## wurtzite Al0.67Sc0.33N(0001) film sandwiched between two Al(111) electrodes under short-circuit boundary conditions, 8 cation planes thick, ordered alloy with zigzag chains of the rarer cation, fcc Al strained to fit the film, abrupt single-domain model, polarized from bottom to top, with one N moved from the film's outermost layer into the electrode at the bottom interface, one per 55 Å², neutral cell, planes counted from the interface that the polarization points away from
r2SCAN+rVV10 results
remark: not checked against measurements; an electrode reconstructed
layer-averaged cation Bader charge (cation layer 7): 2.23 e
layer-averaged cation Bader charge (cation layer 8): 2.05 e

## MFM capacitor at 0 V (ferroelectric: tetragonal P4mm BaTiO3 (001), both electrodes: Pt (001)), 17 cation monolayers, BaO-terminated, fcc Pt pseudomorphically strained to the film, abrupt interfaces, monodomain, Pb fully replacing the outermost cations at the upper interface, P pointing away from the upper interface, planes indexed from the interface the polarization points away from
r2SCAN+rVV10 results
remark: not checked against measurements
layer-averaged cation Bader charge (cation layer 7): 1.56 e
layer-averaged cation Bader charge (cation layer 8): 2.28 e
layer-averaged cation Bader charge (cation layer 9): 1.56 e
layer-averaged cation Bader charge (cation layer 10): 2.28 e
layer-averaged cation Bader charge (cation layer 11): 1.56 e
layer-averaged cation Bader charge (cation layer 12): 2.28 e

## orthorhombic (Pca2_1) HfO2(001) ferroelectric capacitor with W(110) electrodes at zero bias, 8 cation planes thick, bcc W strained to fit the film, abrupt single-domain model, polarization counted from cubic fluorite, with 1/2 O removed for each outermost cation at its top interface, polarized away from the top interface, planes counted from the interface that the polarization points away from
r2SCAN+rVV10 results
remark: not checked against measurements
layer-averaged cation Bader charge (cation layer 7): 2.65 e
layer-averaged cation Bader charge (cation layer 8): 2.28 e

## (001)-oriented polar orthorhombic HfO2 film (space group Pca2_1) between two short-circuited RhAl(110) electrodes, 8 cation planes thick, CsCl-type RhAl strained to fit the film, abrupt single-domain model, polarization counted from cubic fluorite, polarized from bottom to top, with one O moved from the film's outermost layer into the electrode at the bottom interface, one per 79 Å², neutral cell, planes counted from the interface that the polarization points away from
r2SCAN+rVV10 results
remark: not checked against measurements; an electrode reconstructed
layer-averaged cation Bader charge (cation layer 7): 2.65 e
layer-averaged cation Bader charge (cation layer 8): 2.40 e